DFT results

compound & space group & theory & lowest plasmon resonance energy (max-conductivity or avg. polarization) [eV] \\
\hline
Ca$_2$Hg & Pnma, orthorhombic & r2SCAN+rVV10, for the best-conducting or the mean polarisation & 3.29 \\